Simulation summary

## Ge2Bi2Te5 (R3m), (0001)-plane biaxial strain: -1%
rev-vdW-DF2 results
remark: doubtful: the gap is so narrow that the bands may be crossed or inverted
calculated direct band gap: 0.381 eV

## MgZn5O6 (Cm), +1.2% [001] uniaxial strain
DFT-PBE results
calculated direct band gap: 1.054 eV